Simulation summary

An atomically thin sheet of ordered PbTe₀.₇₅Se₀.₂₅ was studied in GFN1-xTB (tight binding) (remark: doubtful: the cell and its end members may not have kept one structure), where its energy of mixing from PbSe and PbTe as such sheets equals 21.65 meV/atom.